Computed values

crystal  symmetry  case  method  remark  substitution energy [eV]
ordered Ga₀.₈₇₅Al₀.₁₂₅Sb  Cm, #8  tin-for-gallium substitution (site 5 of 7), 1 of 21 replaced  PBEsol  doubtful  0.70
TiPt2S2Se4  P-3m1  P substituting for Se (site 1 of 2), 1 in 16  HSE06+D3(BJ)  doubtful: it includes the strain energy of another functional's geometry  0.88
Hf2SnS3Se3  P3m1  In substituting for Sn, 1 in 4  rVV10  -  0.40
antiperovskite Ba₃SnO  -  arsenic-for-oxygen substitution, 1 of 8 replaced  r2SCAN  doubtful  4.85
YbPt2  Fd-3m  Au substituting for Pt, 1 in 16  rMS-RPBEl  doubtful: it includes the strain energy of another functional's geometry  0.52
L21 VNi₂Al  -  mercury-for-aluminum substitution, 1 of 8 replaced  r2SCAN  -  1.93
In8PAs3Sb4  Cm  Te substituting for Sb (site 2 of 4), 1 in 12  HSE06  doubtful: it includes the strain energy of another functional's geometry  0.04
intermetallic PtNi₂Cu₃Al₆  P4mm, #99  cobalt-for-nickel substitution (site 1 of 2), 1 of 8 replaced  r2SCAN  -  0.37
yttrium scandium indium nitride (Y₃Sc₂InN₆)  C2/m, #12  zirconium-for-yttrium substitution (site 1 of 2), 1 of 9 replaced  r2SCAN  -  -0.39
chalcostibite copper antimony disulfide  -  carbon-for-sulfur substitution (3-fold site), 1 of 16 replaced  PBEsol  -  4.17
stannite Ag₂ZnSnTe₄  -  cadmium-for-zinc substitution, 1 of 4 replaced  r2SCAN  -  -0.04
ordered Hf₀.₅Ti₀.₅Se₁.₅Te₀.₅  P2₁/m, #11  vanadium-for-titanium substitution, 1 of 4 replaced  r2SCAN+D3(BJ)  -  1.61